Simulation summary

In5As3S3 (#25); HSE06 hybrid DFT; calculated VBM–CBM gap 1.00 eV